α′-Ga₂S₃ in Cc by RPBE (remark: the highest of several in any direction) => LO phonon frequency at Γ 403 cm⁻¹ [expt.: Ga2S3 (γ, F-43m): zone-centre LO phonon = 10.8 THz (298 K, infrared reflectivity)]
B1 LaS by LAK (remark: the same as its TO mode, since it is a metal in this method) => LO phonon frequency at Γ 242 cm⁻¹
corundum-type Mg₄Ta₂O₉ by DFT (PBE) (remark: the highest of several in any direction) => LO phonon frequency at Γ 776 cm⁻¹
Rb2ZrF6 in P-3m1 by HSEsol (remark: the highest of several in any direction) => LO phonon frequency at Γ 594 cm⁻¹
zircon-type NdVO₄ by PBE+D3 (remark: the highest of several in any direction) => LO phonon frequency at Γ 929 cm⁻¹
cubic BaZrO3 in Pm-3m by DFT (PBEsol) (remark: the highest of several) => LO phonon frequency at Γ 691 cm⁻¹
KEuGeS₄ in P2₁ by HSEsol (remark: the highest of several in any direction) => LO phonon frequency at Γ 450 cm⁻¹
perovskite KCoF₃ by r2SCAN+rVV10 (remark: the highest of several; with PBEsol+U's ε∞) => LO phonon frequency at Γ 533 cm⁻¹
cubic CoO in Fm3̄m by DFT-LDA (remark: the mean of the levels into which its lower symmetry splits it; the same as its TO mode, since it is a metal in this method) => LO phonon frequency at Γ 373 cm⁻¹ [expt.: zone-centre LO phonon = 520 cm⁻¹ (rock-salt, neutron scattering)]
Ba₂CuTeO₆ in C2/m by DFT (PBEsol) (remark: the highest of several in any direction) => LO phonon frequency at Γ 656 cm⁻¹
cubic perovskite KMgF₃ by DFT (r2SCAN) (remark: the highest of several) => LO phonon frequency at Γ 567 cm⁻¹
wolframite-type MgWO₄ by DFT (PBE) (remark: the highest of several in any direction) => LO phonon frequency at Γ 885 cm⁻¹
double perovskite Cs₂NaFeCl₆ in Fm3̄m by HSE06+D3 (remark: the highest of several) => LO phonon frequency at Γ 310 cm⁻¹
WTe₂ in Pmn2₁ by PBE+U (remark: the highest of several in any direction) => LO phonon frequency at Γ 165 cm⁻¹
scheelite-type BaMoO₄ by RPBE (remark: the highest of several in any direction) => LO phonon frequency at Γ 867 cm⁻¹
orthorhombic perovskite NdGaO₃ by B3LYP (remark: the highest of several in any direction) => LO phonon frequency at Γ 620 cm⁻¹
wittichenite (BiCu₃S₃) by r2SCAN+rVV10 (remark: the highest of several in any direction) => LO phonon frequency at Γ 355 cm⁻¹
rock-salt AgF by optB86b-vdW (remark: the same as its TO mode, since it is a metal in this method) => LO phonon frequency at Γ 186 cm⁻¹ [expt.: zone-centre LO phonon = 9.6 THz (NaCl structure)]
Al2W3O12 in Pbcn by BLYP (remark: the highest of several in any direction) => LO phonon frequency at Γ 998 cm⁻¹
MgAl₂O₄ spinel in Fd3̄m by revPBE+D3 (remark: the highest of several) => LO phonon frequency at Γ 838 cm⁻¹
calomel (HgCl) by r2SCAN0 (remark: the highest of several in any direction) => LO phonon frequency at Γ 297 cm⁻¹
spinel ZnCr₂S₄ in Fd3̄m by DFT (PBE) (remark: the highest of several) => LO phonon frequency at Γ 371 cm⁻¹
tetragonal BiOBr in P4/nmm by HSE06+D3 (remark: the highest of several in any direction) => LO phonon frequency at Γ 549 cm⁻¹
InTe in Fm-3m by BEEF-vdW (remark: the same as its TO mode, since it is a metal in this method) => LO phonon frequency at Γ 68.9 cm⁻¹